Crystal	Symmetry	System	Method	Result
hexagonal Mg₂Cu₃Zn	#194	-	DFT-r2SCAN	unscreened plasma frequency 5.76 eV; root-mean-square Fermi velocity 7.12 ×10⁵ m/s; ρλ 11.7 ×10⁻¹⁶ Ω m²; minimum plasma frequency 4.52 eV; max. plasma freq. 6.30 eV; ρλ along the most favorable axis 10.4 ×10⁻¹⁶ Ω m²
K6Fe3Br14	P1	-	r2SCAN+U+rVV10	magnetisation μ0M 0.095 T
Cr4OF11	P1	-	r2SCAN+U	pressure derivative of the band gap -1.1 meV/GPa; calculated volumetric deformation potential of the energy gap 0.05 eV; slope of ln(magnetic moment) vs. ln(volume) 0.06; K 46.1 GPa
monoclinic Ba₃CaRh₂O₉	#15	-	DFT-HSE06	calculated minimum vertical gap between the valence and conduction bands 0.88 eV
NaLaW2O8	I-4	-	DFT-r2SCAN	atomic volume 13.9 Å³/atom
orthorhombic WFeIr₂	#47	-	DFT-r2SCAN	atomic volume 14.1 Å³/atom
tetragonal Nb₄AlB	#124	-	DFT-r2SCAN	electronic density of states at the Fermi level N(EF) 0.55 per eV per atom
monoclinic SrGeVO₅	#15	-	r2SCAN+U	electron effective mass m* 1.80 mₑ
rhombohedral Cs₄Bi₂CdCl₁₂	#166	-	r2SCAN+rVV10	shear modulus 9.2 GPa; elastic modulus 23.9 GPa; Poisson's ratio ν 0.30; mass per unit volume 4.08 g/cm3; K 19.5 GPa; universal elastic anisotropy (AU) 0.05
monoclinic Na₂Sn₅Br₁₂	#12	-	r2SCAN+rVV10	atomic volume 33.5 Å³/atom
monoclinic Rb₃Co₂F₉	#5	-	r2SCAN+U	magnetization M 0.00 Bohr magnetons per atom
monoclinic NbSbO₅	#15	121Sb Mössbauer spectrum	DFT-r2SCAN	Sb IS vs. InSb 9.00 mm/s; signed quadrupole coupling constant (QCC) of Sb -3.95 mm/s; principal EFG component Vzz at the Sb site 9.01 ×10²¹ V/m²; η of the EFG at Sb 0.72
ScZrTi2Sb2	I4mm	-	DFT-r2SCAN	⟨V_Bader⟩(Sc) 12.5 Å^3; ⟨V_Bader⟩(Zr) 18.0 Å^3; ⟨V_Bader⟩(Ti) 14.7 Å^3; ⟨V_Bader⟩(Sb) 32.6 Å^3
monoclinic RbIn₂TaCl₈	#10	-	r2SCAN+rVV10	nearest-neighbour bond length d(Ta–Cl) 2.33 Å; nearest-neighbour bond length d(In–Cl) 2.81 Å; nearest-neighbour bond length d(Rb–Cl) 3.32 Å
orthorhombic Ba₈Au₃In₂	#65	-	DFT-r2SCAN	electronic density of states at the Fermi level N(EF) 0.98 per eV per atom
Ba2Pd3AgGe4	P-4m2	-	DFT-r2SCAN	principal EFG component Vzz at the Ba site 1.93 ×10²¹ V/m²; η of the EFG at Ba 0.25; absolute value of the nuclear quadrupole coupling constant of barium 11.0 MHz; maximum barium nuclear quadrupole resonance (NQR) frequency 5.56 MHz; principal EFG component Vzz at the Ag site 4.52 ×10²¹ V/m²; η of the EFG at Ag 0.00
triclinic C₁₆H₁₆Cl₂GaNO₃	#2	-	r2SCAN+rVV10	hole effective mass at 18° from [110] 11 mₑ; m*h (∥ [11̄0]) 28 mₑ
tetragonal GdCu₂Sn₂	#129	-	DFT-r2SCAN	PDOS(EF) of gadolinium 5d orbitals per eV per atom of Gd 0.43; PDOS(EF) of gadolinium 4f orbitals per eV per atom of Gd 0.067; PDOS(EF) of copper 3d orbitals per eV per atom of Cu 0.089; PDOS(EF) of tin 5s orbitals per eV per atom of Sn 0.046; PDOS(EF) of tin 5p orbitals per eV per atom of Sn 0.30
Zr2IrCu	Pmc21	-	DFT-r2SCAN	lightness (L*) 77; CIELAB a* 1; b* 2; CIELAB chroma C* 2
Ni2PtSi4	R-3m	-	DFT-r2SCAN	n(Ni 3d) per atom summed over filled states 8.9; centroid of the occupied Ni 3d PDOS (EF = 0) -3.24 eV; n(Pt 5d) per atom summed over filled states 9.0; centroid of the occupied Pt 5d PDOS (EF = 0) -4.26 eV; n(Si 3p) per atom summed over filled states 2.8; centroid of the occupied Si 3p PDOS (EF = 0) -4.65 eV
monoclinic Ca₂PdSn₃	#8	-	DFT-r2SCAN	compression modulus 57 GPa
Sr2GdCu2NbO8	I4/mcm	-	r2SCAN+U	mean atoms-in-molecules (AIM) charge on Sr 1.64 e; mean atoms-in-molecules (AIM) charge on Gd 2.14 e; mean atoms-in-molecules (AIM) charge on Cu 1.11 e; mean atoms-in-molecules (AIM) charge on Nb 2.86 e; mean atoms-in-molecules (AIM) charge on O -1.31 e
tetragonal Ca₅PdZn₄	#123	-	DFT-r2SCAN	calculated band gap Eg 0.00 eV
Ni3Mo2O8(TeO3)	C2/m	-	r2SCAN+U	principal EFG component Vzz at the Te site -45.7 ×10²¹ V/m²; η of the EFG at Te 0.14
tetragonal Mg₂Ir₃PtSi₄	#115	-	DFT-r2SCAN	wavelength of the reflectance dip 550 nm; reflectivity at the dip 53 %
monoclinic Pd₅Ge	#12	-	DFT-r2SCAN	elastic stiffness constant C11 274 GPa; elastic stiffness constant C12 117 GPa; elastic stiffness constant C13 132 GPa; elastic stiffness constant C22 242 GPa; elastic stiffness constant C23 154 GPa; elastic stiffness constant C33 218 GPa
Hg5I2	C2/m	-	r2SCAN+rVV10	n(Hg 5d) per atom summed over filled states 10; mean energy of the filled mercury 5d states measured from the valence band edge -5.98 eV; n(I 5p) per atom summed over filled states 5.5; mean energy of the filled iodine 5p states measured from the valence band edge -2.06 eV
monoclinic Na₂Al₂As₃	#14	-	DFT-r2SCAN	n(Al 3p) per atom summed over filled states 1.8; n(As 4s) per atom summed over filled states 1.6; mean energy of the filled arsenic 4s states measured from the valence band edge -9.99 eV; n(As 4p) per atom summed over filled states 4.0; mean energy of the filled arsenic 4p states measured from the valence band edge -2.01 eV
monoclinic Cs₂RaI₄	#12	-	r2SCAN+rVV10	principal EFG component Vzz at the Cs site 2.72 ×10²¹ V/m²; η of the EFG at Cs 0.55; absolute value of the nuclear quadrupole coupling constant of cesium 0.226 MHz; maximum cesium nuclear quadrupole resonance (NQR) frequency 0.047 MHz; principal EFG component Vzz at the Ra site 12.7 ×10²¹ V/m²; η of the EFG at Ra 0.12
LuCo3P2	Pmmn	-	DFT-r2SCAN	⟨V_Bader⟩(Lu) 12.7 Å^3; ⟨V_Bader⟩(Co) 11.0 Å^3; ⟨V_Bader⟩(P) 14.7 Å^3
orthorhombic Ca₄Pt₃Ge	#25	-	DFT-r2SCAN	atomic volume 23.8 Å³/atom
orthorhombic Y₅CoAg₂	#55	-	DFT-r2SCAN	Im ε_inter at ħω = 0.5 eV 75; Im ε_inter at ħω = 0.75 eV 53; Im ε_inter at ħω = 1 eV 35; Im ε_inter at ħω = 1.25 eV 24; Im ε_inter at ħω = 1.5 eV 24; Im ε_inter at ħω = 2 eV 16